When Al<sub>5</sub>As<sub>4</sub>Sb [R3m] (lattice fixed to that of Ga<sub>5</sub>As<sub>4</sub>Sb) is calculated with DFT-r2SCAN (remark: without LO-TO splitting), the highest phonon wavenumber at q = 0 (without LO–TO splitting) is 390 1/cm.

We ran AK13 on K2NaLiS2 [P-4m2] (remark: doubtful) and found that its effective mass of electrons is 0.86 m0.

When Al<sub>5</sub>BN<sub>6</sub> [P31m] (+3% [0001] uniaxial strain) is calculated with DFT-PBEsol, the mean atomic volume is 9.8 Å³ per atom.

When BiSeBr [P2<sub>1</sub>/m] is calculated with HSE06+D3, the mean atomic volume is 33.3 Å³ per atom.